{"compound": "Sr₄Hf₃SiB₈O₂₄", "space_group": "R3̄", "method": "r²SCAN+rVV10", "formation energy [eV per atom]": -3.15}
{"compound": "Ta₇Te₄Se₉", "space_group": "P1", "method": "r²SCAN+rVV10", "formation energy [eV per atom]": -0.76}
{"compound": "RuTl₇P₈O₁₆F₁₆", "space_group": "C2/m", "method": "r²SCAN+rVV10", "formation energy [eV per atom]": -2.20}
{"compound": "Bi₁₅TlO₈F₃₂", "space_group": "P1", "method": "r²SCAN+rVV10", "formation energy [eV per atom]": -2.35}
{"compound": "InPt₂K₂", "space_group": "P3̄m1", "method": "r²SCAN+rVV10", "formation energy [eV per atom]": -0.27}
{"compound": "Li3TaTe4", "space_group": "P-43m", "method": "r²SCAN+rVV10", "formation energy [eV per atom]": -0.74}
{"compound": "Cd₁₂Hg₂CuGdS₁₆", "space_group": "I4̄2m", "method": "r²SCANh", "formation energy [eV per atom]": -0.82}
{"compound": "BiCa₂I", "space_group": "P6̄m2", "method": "r²SCAN+rVV10", "formation energy [eV per atom]": -1.28}
{"compound": "ordered Na₀.₅Li₀.₅La₃Co₂ZnB₂", "space_group": "P4mm", "system": "no spin", "method": "r²SCAN+rVV10", "formation energy [eV per atom]": -0.29}
{"compound": "TaRhO₄", "space_group": "I4₁md", "method": "r²SCAN+rVV10", "formation energy [eV per atom]": -2.23}
{"compound": "RhZrGe", "space_group": "Pnma", "method": "r2SCAN", "formation energy [eV per atom]": -1.00}
{"compound": "ScBe₃N₃", "space_group": "P6₃/mmc", "method": "r²SCANh", "formation energy [eV per atom]": -1.42}
{"compound": "Ac₄PoTe₅", "space_group": "P2₁/c", "method": "r²SCAN+rVV10", "formation energy [eV per atom]": -1.86}
{"compound": "Ni2In-type Co₂Ge", "method": "r2SCAN", "formation energy [eV per atom]": 0.07}
{"compound": "Zn₈Ge₆IrNbO₂₄", "space_group": "P1̄", "method": "r²SCANh", "formation energy [eV per atom]": -1.71}
{"compound": "NdPaO4", "space_group": "P4/mmm", "method": "r2SCAN", "formation energy [eV per atom]": -3.93}
{"compound": "Rb2MgSiTe2Se2", "space_group": "P21212", "method": "r²SCAN+rVV10", "formation energy [eV per atom]": -1.04}
{"compound": "SeO₂", "space_group": "P2₁2₁2₁", "method": "r²SCAN+D4", "formation energy [eV per atom]": -0.72, "lab value": "SeO2 (P42/mbc): formation enthalpy -225.1 kJ/mol, or -0.77767 eV/atom (298 K)"}
{"compound": "ordered BeGe₀.₅Si₀.₅P₂", "space_group": "I4̄", "method": "r2SCAN", "formation energy [eV per atom]": -0.39}
{"compound": "(CH₄)₈(CS₂)", "space_group": "C2", "method": "r²SCAN+rVV10", "formation energy [eV per atom]": -0.22}
{"compound": "Nb6AsSeS6", "space_group": "Pm", "method": "r2SCAN", "formation energy [eV per atom]": -1.18}
{"compound": "SrMo₂O₁₂As₂", "space_group": "P2₁/c", "method": "r2SCAN", "formation energy [eV per atom]": -1.98}
{"compound": "Sc2ZrTi2N5", "space_group": "R-3m", "method": "PBEsol", "formation energy [eV per atom]": -1.98}
{"compound": "Ni₃MgAg₄O₈", "space_group": "R3̄m", "method": "r2SCAN", "formation energy [eV per atom]": -1.02}
{"compound": "AuW₂Ti", "space_group": "P4/nmm", "method": "r2SCAN", "formation energy [eV per atom]": -0.23}
{"compound": "TbNiGe", "space_group": "I41md", "method": "r2SCAN", "formation energy [eV per atom]": -0.81}
{"compound": "Pb4PtIr3O14", "space_group": "R-3m", "method": "r2SCAN", "formation energy [eV per atom]": -1.06}
{"compound": "In3VO7", "space_group": "R3m", "method": "r2SCAN", "formation energy [eV per atom]": -2.02}
{"compound": "AgBa₂₄N₈F₂₃", "space_group": "Cm", "method": "r²SCANh", "formation energy [eV per atom]": -2.77}
{"compound": "CsNb30C17O6", "space_group": "C2/m", "method": "r2SCAN", "formation energy [eV per atom]": -0.98}
{"compound": "ZrAsP", "space_group": "Pnma", "method": "r2SCAN", "formation energy [eV per atom]": -0.98}
{"compound": "In₂Hg₃O₆", "space_group": "C2/m", "system": "no spin", "method": "r2SCAN", "formation energy [eV per atom]": -0.96}